First-principles data

formula & case & functional & nearest-neighbour Al_ads–Ru_surf distance [angstrom] & shortest Al-Al bond length at the adsorbate/surface interface [angstrom] & nearest-neighbour H_ads–Al_surf distance [angstrom] & adsorbate Al–C bond length [angstrom] & adsorbate C–H bond length [angstrom] & adsorbate Al–H bond length [angstrom] \\
\hline
PF₃-precovered (1.9 nm⁻²), Al-terminated RuAl(100) with adsorbed AlH(CH₃) & slab area 1.07 × 10⁻¹⁴ cm² per cell & rev-vdW-DF2 & 2.48 & 2.58 & 1.75 & 1.96 & 1.10 & 1.78 \\